Calculated properties

Task: estimate the DFT-r2SCAN result for Ag1 Pt1 Zn2 (space group Pmmm).
Answer: bulk modulus 138 GPa

Task: estimate the DFT-PBEsol result for Ta2Nb2Mo3Pt (space group Pmmm).
Answer: bulk modulus 244 GPa

Q: What does MACE-MPA-0 (machine-learned potential) give for Pd3Si (space group Pm-3m)?
A: The bulk modulus is 185 GPa.

Task: estimate the PET-OMAD-S (machine-learned potential) result for Al1 Ga2 In2 Sb5 (space group R3m).
Answer: bulk modulus 43 GPa